the reaction CH2CHCHCH* → CH2CHCCH* + H* on Ir(100) by RPBE//rev-vdW-DF2 → activation energy from the adsorbed reactant 0.43 eV
reaction CH* → C* + H* on Al-terminated D023-ZrAl3(110) by optB88-vdW//rev-vdW-DF2 (remark: the same calculation in rev-vdW-DF2 missed its lab check; the surface itself rearranges) → activation energy from the adsorbed reactant 1.62 eV
elementary step RhCl(CO)2* + * → RhCl(CO)* + CO* on Rh(100) by optB88-vdW//rev-vdW-DF2 (remark: the same calculation in rev-vdW-DF2 missed its lab check; it probably has a faster way to split) → activation energy from the adsorbed reactant 0.04 eV, transition-state energy referenced to the vapor-phase reactant -3.94 eV
reaction Hf(CH3)(Cp)* → Hf(Cp)* + CH3* on Hf/N-terminated HfN(100) by optB88-vdW//rev-vdW-DF2 (remark: the same calculation in rev-vdW-DF2 missed its lab check) → activation energy from the adsorbed reactant 1.21 eV
reaction Ru(Me-amd)2(CO)2* → Ru(CH3NC(CH3)NCH2)(Me-amd)(CO)2* + H* on Ru(10-15) precovered with 1.8 Me-amd per nm², 1.69 nm² cell, Me-amd: N,N'-dimethylacetamidinate by r2SCAN+rVV10//rev-vdW-DF2 (remark: the same calculation in rev-vdW-DF2 missed its lab check on clean surfaces' barriers) → activation energy from the adsorbed reactant 0.76 eV, transition-state energy referenced to the vapor-phase reactant -4.04 eV
the reaction Ni(CH2CHCH2)* → Ni* + CH2CHCH2* on Al-terminated Ni2Al3(10-11) by r2SCAN+rVV10//rev-vdW-DF2 (remark: the same calculation in rev-vdW-DF2 missed its lab check) → activation energy from the adsorbed reactant 1.11 eV
reaction Cu(iPr-amd)* → Cu* + iPr-amd* on Al/Cu-terminated η2-CuAl(001) (axes b < c < a), iPr-amd: N,N'-diisopropylacetamidinate by RPBE//rev-vdW-DF2 → activation energy from the adsorbed reactant 0.96 eV, transition-state energy referenced to the vapor-phase reactant -1.69 eV
surface reaction CH3OH_ads → CH3_ads + OH_ads on Mo(321) with a Br precoverage of 6.3 × 10¹⁴ atoms/cm², 1.11 nm² cell by optB88-vdW//rev-vdW-DF2 (remark: the same calculation in rev-vdW-DF2 missed its lab check on clean surfaces' barriers; a structure isn't fully relaxed; the layer rearranges into a higher form than its reference, and a lower one may exist; a lower path, on which other bonds change too, may exist) → activation energy from the adsorbed reactant 0.98 eV, reverse activation barrier from the separately adsorbed products 2.38 eV, transition-state energy relative to that on the clean surface, both referenced to the gas phase 0.49 eV
the reaction CH3CHC* → CH2CHC* + H* on Sc/Si-terminated ScSi(010) (axes c < a < b) by rev-vdW-DF2 (remark: this method missed its lab check) → activation energy from the adsorbed reactant 0.87 eV
transfer of one hydrogen atom from AlH(CH3)2* to the surface, leaving Al(CH3)2*, on CoAl(110) (Al/Co-terminated, 3.3 preadsorbed CH2CHCH2/nm²), 0.91 nm² cell by optB88-vdW//rev-vdW-DF2 (remark: the same calculation in rev-vdW-DF2 missed its lab check on clean surfaces' barriers) → activation energy from the adsorbed reactant 0.19 eV, reverse activation barrier from the separately adsorbed products 0.43 eV, transition-state energy referenced to the vapor-phase reactant -2.14 eV, transition-state energy relative to that on the clean surface, both referenced to the gas phase 0.30 eV
the reaction SiH3N(CH3)2* → N(CH3)2* + SiH3* on Ni/Si-terminated NiSi(111) precovered with 1.9 (Cp) per nm², 1.54 nm² cell by rev-vdW-DF2 (remark: this method missed its lab check on clean surfaces' barriers; an adsorbed state may be short-lived; a lower path, on which other bonds change too, may exist) → activation energy from the adsorbed reactant 0.39 eV
surface decomposition of CH2OH* to HCHO* + H* on the Al termination of NiAl(100) by RPBE//rev-vdW-DF2 → activation energy from the adsorbed reactant 0.52 eV
cleavage of RuCl2(CO)3* into RuCl(CO)3* + Cl* on a RuAl(100) slab terminated by Al and pre-covered by 5.6 CH3 per nm², 1.07 nm² cell by rev-vdW-DF2 (remark: this method missed its lab check on clean surfaces' barriers; the layer rearranges into a higher form than its reference, and a lower one may exist) → activation energy from the adsorbed reactant 0.48 eV
reaction MoCp2* → Mo(cyclo[CCHCHCHCH])(Cp)* + H* on Si-terminated Mo5Si3(110) by r2SCAN+rVV10//rev-vdW-DF2 (remark: the same calculation in rev-vdW-DF2 missed its lab check) → activation energy from the adsorbed reactant 0.35 eV
the reaction Ti(C6H6)2* → Ti(C6H6)* + C6H6* on Si-terminated C54-TiSi2(111) precovered with 3.9 N(CH3)2 per nm², 1.82 nm² cell by optB88-vdW//rev-vdW-DF2 (remark: the same calculation in rev-vdW-DF2 missed its lab check on clean surfaces' barriers; the barrier may be too high, as the path starts above the reactants' lowest state; the layer rearranges into a higher form than its reference, and a lower one may exist; the search may have missed a lower arrangement of the layer; DFT didn't follow the whole path) → activation energy from the adsorbed reactant 1.90 eV, transition-state energy referenced to the vapor-phase reactant 1.18 eV
elementary step SiH2I2* → SiHI2* + H* on RuSi(110) (CsCl structure, Ru/Si termination) precovered with 12.3 O nm⁻², 0.97 nm² cell by rev-vdW-DF2 (remark: this method missed its lab check on clean surfaces' barriers; the surface itself rearranges; the layer rearranges into a lower form than its reference; it may split as it lands; the layer has a lower arrangement that the search missed; counts from the reactant's rearranged layer; the search may have missed a lower arrangement of the layer; may include a further rebuilding of the surface) → activation energy from the adsorbed reactant 0.94 eV